Simulation summary

According to r2SCAN, the trigonal Zr7C6O2(0001) surface [P-3m1] has a γ_surf of 0.03 J/m2. At the r2SCAN level, triclinic Cs4Cd6S9 [P-1] shows a shear modulus of 10 GPa and a Young's modulus (Y) of 25 GPa. According to r2SCAN, the rhombohedral Fe4Co3(10-14) surface [R-3m] has a γ_surf of 2.77 J/m2. At the r²SCAN+rVV10 level, trigonal CsZr2BTe2 [P-3m1] shows a shear modulus of 35 GPa and a Young's modulus (Y) of 90 GPa. At the r2SCAN level, tetragonal Co2CuTe [P4mm] shows an incompressibility of 32 GPa. At the DD-r²SCANH level, Nd3BeAlSe3S4 [P63mc] (remark: 4f levels left out) shows a DD-r²SCANH direct–fundamental gap difference Eg,dir − Eg of 0.18 eV. According to r2SCAN, the orthorhombic AlSi4C4N(0 1 0) surface [Pmn2_1] (same facet, different termination) has a γ_surf of 2.60 J/m2. According to r²SCAN+rVV10, Na4Si3B3O12I [P-43n] has a cell volume per atom of 12.9 Å³/atom. According to r²SCAN+rVV10, the trigonal RaZn3O4(10-10) surface [P3_121] has a semi-local DFT ionization potential (IP) of 4.46 eV and an electron affinity (semilocal DFT) of 2.80 eV. At the r2SCAN level, cubic BaHg3ZnTe5 [P2_13] shows a volumetric mass density of 6.81 g cm⁻³, a ΔE vs. competing phases of 42 meV atom⁻¹ and a cohesive energy (E_coh) of 2.24 eV/atom. At the r2SCAN level, orthorhombic GdPaO4 [Pmmn] shows a cell volume per atom of 13.2 Å³/atom. According to HSE06, trigonal Sm6Ge2RuS14 [P3] (remark: 4f levels left out) has a calculated Eg (direct) of 2.22 eV and a calculated band gap in the presence of spin-orbit coupling of 2.18 eV. At the r2SCAN level, TaIr3Pd2 [P-3m1] shows an incompressibility of 280 GPa. According to r²SCAN+U+rVV10, the (001) surface of Ni6Mo2Sb2O17 [P-1] has an electron affinity (semilocal DFT) of 6.41 eV and a semi-local DFT ionization potential (IP) of 8.74 eV. According to r2SCAN, the (100) surface of Ga2AlN3 [I-4m2] has an ionization energy of 5.88 eV. According to r²SCAN+rVV10, ZnAlAsSe [R3m] has a calculated band gap Eg of 1.99 eV. According to r2SCAN, Re5B6 [Cmmm] has a cell volume per atom of 9.6 Å³/atom. According to r2SCAN, the (22-1) surface of Ag20Bi3TcOF31 [Cm] has a γ_surf of 0.35 J/m2. According to r2SCAN, CsGaTiO4 [Pna21] has an E_f of -2.63 eV/atom. At the HSE06 level, triclinic Mg6PdTe35O78 [P1] shows a calculated band gap in the presence of spin-orbit coupling of 1.29 eV. According to r2SCAN, the tetragonal Ba4AgHgGeSb(1 0 2) surface [P4/mmm] (remark: perhaps lowered by a distortion) has a γ_surf of 0.50 J/m2. According to r²SCAN+rVV10, the trigonal InHf3Se6(0001) surface [P-31m] has a γ_surf of 0.15 J/m2. According to HSE06+D3, PbThO4 [P21/c] (elements: metals) has a ΔE for the lowest-energy site swap of two unlike atoms of 0.97 eV. According to r²SCAN+rVV10, rhombohedral GdI3 [R-3] has an E_f of -1.59 eV/atom. In the lab, it shows a formation enthalpy of -594 kJ/mol (298 K). At the r2SCAN level, cubic Co2HfGe [Fm-3m] shows an incompressibility of 190 GPa. According to r2SCAN, monoclinic TlLa2SbO6 [P2_1/c] has a net magnetization of 0.00 μ_B/atom. According to r2SCAN, the trigonal La7ScTi8Sb8O48(10-10) surface [P312] (remark: may be polar) has a γ_surf of 1.56 J/m2. According to HSE06, Na2CdSiSe4 [Pc] has a calculated band gap Eg of 2.97 eV. At the r²SCAN+rVV10 level, the orthorhombic Cs3AsS4(0 0 1) surface [Pnma] shows a γ_surf of 0.29 J/m2. According to optB86b-vdW, monoclinic BiSbTe3 [P2/m] has a volumetric mass density of 7.03 g cm⁻³ and a ΔE vs. competing phases of 0 meV atom⁻¹. According to HSE06, triclinic Bi12RhTa2ReO28 [P1] has a net magnetization of 0.00 μ_B/atom. At the r2SCAN level, orthorhombic SrUPt2 [Pmmn] shows an E_f of -0.87 eV/atom.